Calculated properties

When Cd-site vanadium in CdBeS₂ (I-42d) is calculated with HSE06 hybrid DFT, the trap level Et − Ev (+/0) is 1.53 eV, the trap depth Ec − Et (+/0) is 2.00 eV, the trap level Et − Ev (0/-) is 3.51 eV and the trap depth Ec − Et (0/-) is 0.01 eV.
We ran HSE06 hybrid DFT on Sc-site Zr in scheelite-type ScVO₄ (remark: further charges may be stable) and found that its trap level Et − Ev (+/0) is 2.80 eV and its trap depth Ec − Et (+/0) is 1.17 eV.
When a Hf-on-K antisite defect in K₂HfH₆ (P-62m) is calculated with r2SCAN with HSE06 band edges, the trap level Et − Ev (3+/2+) is 2.61 eV, the trap depth Ec − Et (3+/2+) is 2.27 eV, the trap level Et − Ev (2+/+) is 3.36 eV, the trap depth Ec − Et (2+/+) is 1.53 eV, the trap level Et − Ev (+/0) is 3.51 eV and the trap depth Ec − Et (+/0) is 1.38 eV.
We ran r2SCAN meta-GGA on a defect pair of C-site O and a C-on-Si antisite defect in 3C-SiC and found that its trap level Et − Ev (2+/+) is 0.88 eV.
When Mg-site B in MgO is calculated with r2SCAN meta-GGA, the trap level Et − Ev (+/0) is 4.74 eV and the trap level Et − Ev (0/-) is 5.43 eV.
When interstitial H in BaMo₄O₈(PO₄)₂ (I-42m) is calculated with r2SCAN with HSE06 band edges, the trap level Et − Ev (+/0) is 2.06 eV, the trap depth Ec − Et (+/0) is 1.15 eV, the trap level Et − Ev (0/-) is 2.89 eV and the trap depth Ec − Et (0/-) is 0.33 eV.
When Mo-site Nb in Na₂LuMoO₄(PO₄) (Ibca) is calculated with HSE06 hybrid DFT, the trap level Et − Ev (2+/+) is 1.43 eV, the trap depth Ec − Et (2+/+) is 4.28 eV, the trap level Et − Ev (+/-) is 1.75 eV and the trap depth Ec − Et (+/-) is 3.96 eV.
When a Zn vacancy in Zn₂Si₂AsP₃ (C2) is calculated with DD-RSH-CAM (remark: further charges may be stable), the trap level Et − Ev (-/2-) is 0.73 eV and the trap depth Ec − Et (-/2-) is 1.21 eV.